Calculations on CaZrSiGeO7 in P1 (-1.6% biaxial strain in the (001) plane) with HSE06+BSE yield an Eb^exc of the direct-exciton ground state of 1.003 eV, a lowest bright exciton energy of 5.555 eV and a n(589 nm) with excitonic effects of 1.916.

Calculations on CaSnCl4 in C2/m (+3.6% biaxial strain in the (100) plane, other dimensions held) with HSE06+BSE yield an Eb^exc of the direct-exciton ground state of 0.600 eV, a lowest bright exciton energy of 3.344 eV and a n(589 nm) with excitonic effects of 2.168.

Calculations on monoclinic Ta2O5 in C2/m (+1.6% uniaxial strain along [001]) with G0W0+BSE yield an Eb^exc of the direct-exciton ground state of 0.765 eV, a lowest bright exciton energy of 4.982 eV and a n(589 nm) with excitonic effects of 1.945. When unstrained Ta2O5 (phase not stated) is measured, the refractive index is 2.28 (at 400 nm).

Calculations on C9H5N in P-1 (at 2 GPa) with G0W0+BSE yield an Eb^exc of the direct-exciton ground state of 1.404 eV, a lowest bright exciton energy of 3.903 eV and a n(589 nm) with excitonic effects of 2.034.

With HSE06+BSE, we obtain for cubic SiH4 in I-43m (-2.4% biaxial strain in the (111) plane) an Eb^exc of the direct-exciton ground state of 1.843 eV, a lowest bright exciton energy of 6.391 eV and a n(589 nm) with excitonic effects of 1.746.

Calculations on β-BeO with HSE06+BSE yield an Eb^exc of the direct-exciton ground state of 0.744 eV and a n(589 nm) with excitonic effects of 1.753. In the lab, BeO (bromellite (wurtzite type), P63mc) shows a refractive index of 1.719 (at 589 nm). In the lab, BeO (wurtzite, P63mc) shows an exciton binding energy of 175 meV.

Calculations on Be3N2 in P63/mmc (+1.5% biaxial strain in the (0001) plane) with HSE06+BSE yield an Eb^exc of the direct-exciton ground state of 0.324 eV, a lowest bright exciton energy of 5.661 eV and a n(589 nm) with excitonic effects of 2.227.

With HSE06+BSE, we obtain for KCN in Cc (at 0.5 GPa) an Eb^exc of the direct-exciton ground state of 2.986 eV, a lowest bright exciton energy of 4.012 eV and a n(589 nm) with excitonic effects of 1.586. As measured, KCN (cubic, Fm-3m) at ambient pressure has a refractive index of 1.41 (at 589 nm).

With G0W0+BSE, we obtain for C8H6S2 in P21/c an Eb^exc of the direct-exciton ground state of 0.840 eV, a lowest bright exciton energy of 3.620 eV and a n(589 nm) with excitonic effects of 1.981.

Calculations on geikielite (MgTiO3) in R-3 (-1.5% uniaxial strain along [0001]) with HSE06+BSE yield an Eb^exc of the direct-exciton ground state of 0.933 eV, a lowest bright exciton energy of 4.470 eV and a n(589 nm) with excitonic effects of 2.228. As measured, unstrained MgTiO3 (geikielite (hexagonal), R-3) has a refractive index of 2.19 (mean index).

With HSE06+BSE, we obtain for monoclinic C2H12Ga2N2 in P21/c an Eb^exc of the direct-exciton ground state of 1.280 eV, a lowest bright exciton energy of 4.960 eV and a n(589 nm) with excitonic effects of 1.811.

Calculations on trigonal Sc2MgGeO5 in P3m1 with HSE06+BSE yield an Eb^exc of the direct-exciton ground state of 0.622 eV, a lowest bright exciton energy of 2.870 eV, an onset of the high-absorption region (α ≥ 10/μm) of 2.723 eV, an optical reflectivity at a wavelength of 589 nm of 17.50 % and a refractive index at a wavelength of 589 nm of 2.438.

Calculations on triclinic C6H16Al2Cl4N2 in P-1 (+1% uniaxial strain along [010], other dimensions held) with HSE06+BSE yield an Eb^exc of the direct-exciton ground state of 1.725 eV, a lowest bright exciton energy of 5.788 eV and a n(589 nm) with excitonic effects of 1.689.

Calculations on tetragonal ordered Si0.5Ge0.5O2 in I-4 (+1.8% shear strain between [100] and [001]) with HSE06+BSE yield an Eb^exc of the direct-exciton ground state of 1.472 eV and a n(589 nm) with excitonic effects of 1.644.

Calculations on rhombohedral COTe in R3m (-1% uniaxial strain along [11-20]) with HSE06+BSE yield an Eb^exc of the direct-exciton ground state of 2.777 eV and a lowest bright exciton energy of 3.306 eV.

Calculations on tetragonal Na4SO5 in I4 with HSE06+BSE yield an Eb^exc of the direct-exciton ground state of 2.173 eV.